Calculated properties

* Al3Nb (I4/mmm), stoichiometric crystal, D022 structure: RPBE + transition-state theory with r2SCAN vibrations (remark: the same calculation in r2SCAN missed its lab check on diffusion in compounds; leaves out a mechanism that could be faster; a lower path may exist) Arrhenius activation energy at 300 °C of the net-transport (not tracer) diffusivity of Nb (in the basal plane) 4.34 eV, log10 of the net-transport (not tracer) diffusivity of Nb in cm²/s at 100 °C (in the basal plane) -58.9, log10 of the net-transport (not tracer) diffusivity of Nb in cm²/s at 300 °C (in the basal plane) -38.4, log10 of the net-transport (not tracer) diffusivity of Nb in cm²/s at 400 °C (in the basal plane) -32.7
* rhodium aluminide (Pm-3m, No. 221), Cl bound to the Al vacancy, Cl adjacent to 8 Rh and 6 Al, including the cost of creating the vacancy, HCl as Cl source with H2 as by-product, elemental reservoir for the removed Al: DFT (r2SCAN) (remark: not checked against measurements) solution energy (without zero-point energy) 5.89 eV, solution energy (with zero-point energy) 5.87 eV
* non-crystalline In–Ga–Zn oxide with [In]:[Ga]:[Zn] = 1:3:2, H atom (neighbours Zn at 1.69 Å (which has 3 O), Zn at 2.06 Å (4 O); nearest O at 2.79 and 2.85 Å) at interstitial H (charge -1; as H on metal; nearest metals Zn at 1.7 Å, Zn at 2.1 Å, Ga at 2.5 Å, In at 3.2 Å and Zn at 3.4 Å): DFT (r2SCAN) (remark: such values missed their lab check, which had only other elements; a learned potential made the glass; usually not the lowest form at this charge) quadrupole coupling C_Q of ²H 0.048 MHz, field-gradient asymmetry η 0.15
* Mo⁺ + Cl + 2e⁻ channel of gas-phase MoCl electron ionization: B2GP-PLYP-D3(BJ)//ωB97X-D3(BJ) (remark: not checked against measurements) thermochemical threshold energy at 0 K 10.81 eV